CuAlO<sub>2</sub> (space group P3m1) by DFT-PBEsol -> ρ 4.649 g/cm^3, average nearest-neighbor distance 1.825 Å, unit cell dimension a 3.048 Å, unit cell dimension c 5.439 Å, mean bond length between the Al site and its 4 nearest neighbours 1.815 Å; vs experiment: CuAlO2 (rhombohedral, R-3m): density 5.104 g/cm³ (X-ray)
In3BP4 (space group P-43m) by DFT-PBEsol -> ρ 4.698 g/cm^3, average nearest-neighbor distance 2.229 Å, unit cell dimension a 5.533 Å, mean bond length between the B site and its 4 nearest neighbours 2.047 Å